conversion of adsorbed Ru(cymene)(chd) into adsorbed Ru(cyclo[C(CH(CH2)(CH3))CHCHC(CH3)CHCH])(chd) and adsorbed H on Ru(10-15) precovered with 5.9 CO per square nanometre, 1.69 nm² cell, chd: 1,3-cyclohexadiene, cymene: p-cymene; harmonic transition-state theory on r2SCAN+rVV10//rev-vdW-DF2 (remark: the same calculation in rev-vdW-DF2 missed its lab check on clean surfaces' barriers; an adsorbate's ring lies on the surface, and has nearly left its metal; may be too fast, as any rise to the separated fragments isn't counted); 200 °C forward rate constant, log10(k/s⁻¹) 5.9; 300 °C forward rate constant, log10(k/s⁻¹) 7.1; 400 °C forward rate constant, log10(k/s⁻¹) 7.9
the reaction Rh(hfac)(CO)2* + O* → Rh(CF3C(O)CC(CF3)O)(CO)2* + OH* on Rh(211) precovered with 5.6 O per nm², 1.78 nm² cell, hfac: hexafluoroacetylacetonate; harmonic transition-state theory on rev-vdW-DF2 (remark: this method missed its lab check on clean surfaces' barriers; the layer rearranges into a higher form than its reference, and a lower one may exist; may be too fast, as any rise to the separated fragments isn't counted); log10 of the forward rate constant in s⁻¹ at 200 °C, per site at unit coverages -6.6; log10 of the forward rate constant in s⁻¹ at 300 °C, per site at unit coverages -3.1; log10 of the forward rate constant in s⁻¹ at 400 °C, per site at unit coverages -0.7
CH3OH(ads) → CH2OH(ads) + H(ads) on Ir(111) at a CO precoverage of 3.9 nm⁻², 1.03 nm² surface supercell; harmonic transition-state theory on optB88-vdW//rev-vdW-DF2 (remark: the same calculation in rev-vdW-DF2 missed its lab check on clean surfaces' barriers); 200 °C forward rate constant, log10(k/s⁻¹) 3.4; 300 °C forward rate constant, log10(k/s⁻¹) 5.0; 400 °C forward rate constant, log10(k/s⁻¹) 6.1; log10 of the reverse rate constant in s⁻¹ at 300 °C, per site at unit coverages 5.2
elementary step H2O(ads) + O(ads) → 2 OH(ads) on Mo(110) precovered with 8.0 O atoms/nm², 1.12 nm² surface supercell; harmonic transition-state theory on rev-vdW-DF2 (remark: this method missed its lab check on clean surfaces' barriers; the layer rearranges into a higher form than its reference, and a lower one may exist); log10 of the forward rate constant in s⁻¹ at 200 °C, per site at unit coverages 8.6; log10 of the forward rate constant in s⁻¹ at 300 °C, per site at unit coverages 9.3; log10 of the forward rate constant in s⁻¹ at 400 °C, per site at unit coverages 9.8; log10 of the reverse rate constant in s⁻¹ at 300 °C, per site at unit coverages 7.1